Computed values

Crystal, System, Method, Remark, Initial-state indium 1s core-electron binding energy minus its mean value in the film without defects [eV], "In 1s BE shift (initial state only, same atom, defective minus pristine) [eV]"
am-InGaZnO4, "In atom (bonded to 5 O; to 6 O without the defect; 2.25 Å from the defect) at an O vacancy (charge +2; the missing O was bonded to 3 In and 1 Ga; nearest metals Ga at 2.1 Å, In at 2.3 Å, In at 2.4 Å, In at 2.5 Å and Zn at 3.1 Å)", r2SCAN meta-GGA, "not checked against measurements; a learned potential made the glass; includes a lasting rearrangement of the glass; without the cell's charged background, about 0.2 eV higher per unit of positive charge; with the core hole its sign may differ", 0.10, 0.15